First-principles data

InGaZnO4 (amorphous, low density, 5.24 g/cm³), O atom (bonded to 2 In, 1 Ga and 1 Zn; 2.84 Å from the defect) at interstitial H (charge -1; as H on metal; nearest metals Ga at 1.6 Å, In at 2.0 Å, Ga at 2.9 Å, Ga at 3.1 Å and Ga at 3.1 Å) | DFT (r2SCAN) (remark: such values missed their lab check; a learned potential made the glass; usually not the lowest form at this charge) | ¹⁷O quadrupolar coupling constant C_Q: 2.18 MHz | quadrupolar asymmetry: 0.65